monoclinic ordered Cu$_2$GeSe$_{0.5}$S$_{0.5}$Te$_2$ in Cm, #8 was studied in vdW-DF-cx (remark: doubtful: it includes the strain energy of another functional's geometry), where its mixing enthalpy with respect to Imm2 Cu$_2$GeSeTe$_2$ and Imm2 Cu$_2$GeSTe$_2$ equals 1.309 meV per atom.